{"compound": "ferroelectric orthorhombic hafnium oxide", "system": "Ti replacing Hf paired with an O monovacancy, energetically preferred configuration in each charge state", "method": "HSE06", "remark": "the supercell may bias an open shell's anisotropy; its two charges lie on unlike sites or axes; not checked against measurements", "transition level above the valence band top at a hydrostatic volume change of -1.5% (+2/+1) [eV]": 3.390, "transition level above the valence band top at a hydrostatic volume change of +1.5% (+2/+1) [eV]": 3.324, "transition level above the valence band top at -2% biaxial strain in the (001) plane (+2/+1) [eV]": 3.368, "transition level above the valence band top at +2% biaxial strain in the (001) plane (+2/+1) [eV]": 3.333, "transition level above the valence band top at -1% strain under uniaxial stress along [100] (+2/+1) [eV]": 3.348, "transition level above the valence band top at +1% strain under uniaxial stress along [100] (+2/+1) [eV]": 3.367}
{"compound": "diamond cubic silicon", "space_group": "Fd-3m", "system": "substitutional Mg atom, energetically preferred configuration in each charge state", "method": "HSE06", "remark": "the spin is unsure", "transition level above the valence band top at a hydrostatic volume change of -1.5% (+1/0) [eV]": 0.215, "transition level above the valence band top at a hydrostatic volume change of +1.5% (+1/0) [eV]": 0.231, "transition level above the valence band top at -2% biaxial strain in the (001) plane in the most favourable orientation (+1/0) [eV]": 0.029, "transition level above the valence band top at +2% biaxial strain in the (001) plane in the most favourable orientation (+1/0) [eV]": 0.021, "transition level above the valence band top at -1% strain under uniaxial stress along [110] in the most favourable orientation (+1/0) [eV]": 0.119, "transition level above the valence band top at +1% strain under uniaxial stress along [110] in the most favourable orientation (+1/0) [eV]": 0.140}